Computed values

Calculations on Rh3ScO6 (space group R3, #146) with DFT (r2SCAN) yield a magnetization M of 0.00 μ_B/atom.
With DFT (r2SCAN), we obtain for Sc5BiSe4 (space group Immm, #71) a ΔEf of -1.58 eV per atom.
Calculations on a (2 1 1)-oriented surface of TiCa2O4 (space group I4/mmm, #139) with DFT (r2SCAN) yield a surface energy per unit area of 1.09 J m-2.
With QSGW with the vertex, we obtain for AlGaIn2P4 (space group I-42m, #121) a vertex-corrected QSGW band gap of 2.32 eV and a vertex-corrected QSGW direct band gap of 2.32 eV. Experiment gives Al0.25Ga0.25In0.5P (alloy, F-43m) a band gap of 2.25 eV (disordered alloy, at direct-indirect crossover composition).
Calculations on NiHfGe (space group F-43m, #216) with r2SCAN+rVV10 yield a ΔEf of -0.81 eV per atom.
Calculations on Mg6Pd3Sn (space group Cmmm) with DFT (r2SCAN) yield a modulus of rigidity (G) of 29 GPa and an E-modulus of 77 GPa.
With r2SCAN+rVV10, we obtain for a (0 1 0)-oriented surface of LaSrKTe7 (space group Cmcm, #63) a surface energy per unit area of 0.17 J m-2.
Calculations on LaBi2 (space group C2/m) with r2SCAN+rVV10 yield a mean atomic volume of 32.0 Å^3/atom.
With r2SCAN+rVV10, we obtain for TaHf12CoBa14O42 (space group P3m1, #156) a ΔEf of -3.59 eV per atom.
With DFT (r2SCAN), we obtain for NbTiScB6 (space group P6mm, #183) a ρph(300 K) along the best-conducting direction (r2SCAN) of 13.94 micro-ohm cm.
With Boltzmann equation in PET-MAD, on a structure that the potential relaxed and DFT didn't, with Al's mass set to 69.7, we obtain for ZnAl2GeSb4 (space group I-4) (temperature: 300, mass of: Al, mass: 69.7) a MLIP-BTE ⟨κl⟩ at room temperature with one element assigned a different mass of 27.12 W/mK, a lattice thermal conductivity along the most conductive direction at room temperature from the Boltzmann transport equation (machine-learned potential, atomic mass of one element changed) of 28.06 W/mK, a Boltzmann-transport lattice thermal conductivity κl along the poorest-conducting direction at room temperature from a machine-learned force field after mass substitution on one element of 25.25 W/mK, a MLIP-BTE phonon thermal conductivity anisotropy factor (highest/lowest direction) at room temperature with one element's atomic mass modified of 1.11, an average κL at room temperature without isotope scattering (MLIP, BTE, one element's mass altered) of 27.64 W/mK and a phonon ⟨Γ/ω⟩ at room temperature (MLIP, BTE, modified mass for one element) of 0.59 %.
Calculations on CsTlCu2O2 (space group P-4) with r2SCAN+U yield a modulus of rigidity (G) of 7 GPa and an E-modulus of 19 GPa.